- Sc3SbTe6, two-dimensional crystal: GGA-PBE average nearest-neighbor distance 2.912 angstrom, vertical distance between the top and bottom atoms 7.058 angstrom, a-axis length 8.389 angstrom, average distance d_avg from Sc to the 6 nearest atoms 2.968 angstrom, average distance d_avg from Sb to the 6 nearest atoms 3.077 angstrom
- Pt2GeSi, film with its surfaces parallel to the (100) planes, approximately 7 Å in thickness, {110}-oriented in the parent tetragonal frame, tin in place of the outermost germanium: GGA-PBEsol average nearest-neighbor distance 2.466 angstrom, vertical distance between the top and bottom atoms 6.262 angstrom, substituent–host NN distance in the slab 2.567 angstrom
- P2-CoNaO2(11-20) in P63/mmc, hexagonal, 4.4 Å slab: GGA-PBE average nearest-neighbor distance 1.950 angstrom, film thickness (nucleus to nucleus) 3.624 angstrom, shortest interatomic contact 1.804 angstrom
- 3R-GaSe, two-dimensional crystal, 2-layer: r2SCAN+D3(BJ) average nearest-neighbor distance 2.445 angstrom, vertical distance between the top and bottom atoms 12.80 angstrom, mean layer spacing 8.048 angstrom
- Hg2CdTe3(0 1 0) in Imm2, orthorhombic, 20.8 Å slab: GGA-PBEsol average nearest-neighbor distance 2.793 angstrom, film thickness (nucleus to nucleus) 18.84 angstrom, shortest interatomic contact 2.764 angstrom
- PtHfSe4 in C2/m, monoclinic, two-dimensional crystal, 1 ML: PBE+D3(BJ) average nearest-neighbor distance 2.574 angstrom, vertical distance between the top and bottom atoms 3.403 angstrom, a-axis length 3.725 angstrom, b 12.32 angstrom
- LiCdSn in P63/mmc, (11-20) surface, 4.8 Å film: GGA-PBEsol average nearest-neighbor distance 2.916 angstrom, film thickness (nucleus to nucleus) 2.703 angstrom, shortest interatomic contact 2.834 angstrom
- PdCoGeSi(1 0 0) in P21, monoclinic, 9.4 Å slab: GGA-PBEsol average nearest-neighbor distance 2.378 angstrom, film thickness (nucleus to nucleus) 7.856 angstrom, shortest interatomic contact 2.298 angstrom
- GaInN2(11-20) in P3m1, trigonal, 8.4 Å slab: GGA-PBEsol average nearest-neighbor distance 1.956 angstrom, film thickness (nucleus to nucleus) 7.058 angstrom, shortest interatomic contact 1.847 angstrom
- Ta2NbN3 in P-62m, (10-10) surface, 18.0 Å film: GGA-PBEsol average nearest-neighbor distance 2.055 angstrom, film thickness (nucleus to nucleus) 17.03 angstrom, shortest interatomic contact 1.963 angstrom
- ZrCS in C2/m, (010) surface, 3.6 Å film: GGA-PBE average nearest-neighbor distance 2.017 angstrom, film thickness (nucleus to nucleus) 3.502 angstrom, shortest interatomic contact 1.363 angstrom
- TaZrC2(11-20) in R-3m, rhombohedral, 6.4 Å slab: GGA-PBEsol average nearest-neighbor distance 2.118 angstrom, film thickness (nucleus to nucleus) 4.736 angstrom, shortest interatomic contact 2.045 angstrom